Computed values

Dy4ZnS2 (space group Cmcm) | r²SCAN | rigidity modulus 37 GPa | Young's modulus (Y) 95 GPa
Mg2CdZn2S5 (space group I-4m2) | r²SCAN | rigidity modulus 24 GPa | Young's modulus (Y) 65 GPa
ErPdCu4 (space group F-43m) | r²SCAN | rigidity modulus 48 GPa | Young's modulus (Y) 128 GPa
MgCoF6 (space group R-3) | r2SCAN+U | rigidity modulus 39 GPa | Young's modulus (Y) 88 GPa